First-principles data

* CuCl (space group Pa-3), CB electrons: HSE06 + spin-orbit coupling (S²σ/τ)_max at T = 300 K 2.2 ×10¹⁰ W/(m K² s), (S²σ/τ)_max at T = 600 K 6.2 ×10¹⁰ W/(m K² s), (S²σ/τ)_max at T = 900 K 11 ×10¹⁰ W/(m K² s)
* Ba2Hf7O16 (space group R-3), at 600 K: r2SCAN meta-GGA intragrain lattice thermal conductivity along a for a grain size of 100 nm 2.1 W/m·K, grain-interior phonon thermal conductivity parallel to b at 100 nm grain size 2.1 W/m·K, κL along c in a single 100 nm grain 2.5 W/m·K
* Ba2GaSnP (space group P21/m), at 300 K: r2SCAN+rVV10 cubic anharmonic force as a percentage of the harmonic force at classical thermal displacements 21, percentage contribution of four-phonon processes to the scattering of heat-carrying phonons 12, Wigner coherence term as a percentage of total κL 3
* Na6CdO4 (space group P4_2/nmc): r2SCAN meta-GGA (remark: without LO-TO splitting) ω_max(Γ) 491 cm-1